Compound, Symmetry, System, Theory, Remark, Result
orthorhombic TaV, No. 65, -, GGA-PBEsol, -, DOS within ~0.2 eV of E_F 1.712 states/eV per atom; Fermi velocity averaged over the Fermi surface 3.963 10⁵ m/s
rhombohedral AlIr, No. 166, "(112̄0) facet, 7.0 Å film", LDA, doubtful, DOS within ~0.2 eV of E_F 0.667 states/eV per atom
rhombohedral ZrNbC₂, No. 166, "(112̄0) facet, 8.0 Å film", optB88-vdW, -, DOS within ~0.2 eV of E_F 0.292 states/eV per atom
hexagonal ordered Ta₀.₅Nb₀.₅C, No. 187, "(112̄0) facet, 7.4 Å film", GGA-PBE, -, DOS within ~0.2 eV of E_F 0.518 states/eV per atom
TiNiSi, P4/nmm, "(100) surface, 3.6 Å film", GGA-PBE, -, DOS within ~0.2 eV of E_F 1.235 states/eV per atom
Ag₂Al₃, -, "film with its surfaces parallel to the (001) planes, about 10 Å thick (on the ordered crystal's own axes)", revPBE, doubtful, DOS within ~0.2 eV of E_F 0.405 states/eV per atom
Mg3Cd, -, "(0001) film, about 10 Å thick, with Pd for the outermost Cd", GGA-PBE, doubtful, DOS within ~0.2 eV of E_F 0.480 states/eV per atom
B2 MgLi, No. 221, "(1 1 0) facet, 19.4 Å film", GGA-PBE, -, DOS within ~0.2 eV of E_F 0.485 states/eV per atom
monoclinic RhCoPt₂, No. 12, "(0 1 0) facet, 8.1 Å film", GGA-PBEsol, -, DOS within ~0.2 eV of E_F 1.632 states/eV per atom; degree of spin polarisation around E_F -20.39 %; max. atomic spin moment m_s 2.072 μ_B
B1 zirconium mononitride, -, "(0 0 1) facet, 11.5 Å film", RPBE, -, DOS within ~0.2 eV of E_F 0.350 states/eV per atom
rhombohedral MnFePtNi, No. 160, "(112̄0) facet, 6.7 Å film", GGA-PBEsol, not the ground state, DOS within ~0.2 eV of E_F 1.111 states/eV per atom; degree of spin polarisation around E_F -6.35 %; max. atomic spin moment m_s 3.847 μ_B
FeB4, Pnnm, "(010) surface, 7.9 Å film", GGA-PBEsol, doubtful, DOS within ~0.2 eV of E_F 0.365 states/eV per atom
Hf4PdCd, C2/m, -, GGA-PBEsol, -, DOS within ~0.2 eV of E_F 0.519 states/eV per atom
tetragonal NbW₂CrP₂, No. 99, -, GGA-PBE, -, DOS within ~0.2 eV of E_F 0.540 states/eV per atom
Al₃Co, -, "film with its surfaces parallel to the (111) planes, about 11 Å thick, with Sb for the outermost Al", LDA, -, DOS within ~0.2 eV of E_F 0.595 states/eV per atom
Ni3IrGe2Si2, I4mm, -, r²SCAN, -, DOS within ~0.2 eV of E_F 0.225 states/eV per atom
hexagonal VNbC₂, No. 187, "(112̄0) facet, 7.6 Å film", GGA-PBEsol, -, DOS within ~0.2 eV of E_F 0.737 states/eV per atom
tetragonal TiSb₂ (titanium diantimonide), No. 140, -, r²SCAN, doubtful, DOS within ~0.2 eV of E_F 0.238 states/eV per atom
rhombohedral YCl (yttrium monochloride), No. 166, "two-dimensional crystal, 3 layers", LDA, -, DOS within ~0.2 eV of E_F 1.753 states/eV per atom
TiTaRu2, P4/mmm, "(110) surface, 4.3 Å film", GGA-PBEsol, doubtful, DOS within ~0.2 eV of E_F 0.799 states/eV per atom
cubic Fe (iron), No. 225, "(1 1 1) facet, 15.7 Å film", GGA-PBEsol, doubtful, DOS within ~0.2 eV of E_F 1.806 states/eV per atom
hexagonal ordered Ta₀.₅Nb₀.₅P, No. 187, "(112̄0) facet, 6.6 Å film", GGA-PBE, -, DOS within ~0.2 eV of E_F 0.623 states/eV per atom
Y3Au2, -, "(100) film, about 8 Å thick, with Cu for the outermost Au", GGA-PBEsol, -, DOS within ~0.2 eV of E_F 1.278 states/eV per atom
WMoSi4, Imma, "(110) surface, 7.8 Å film", LDA, -, DOS within ~0.2 eV of E_F 0.446 states/eV per atom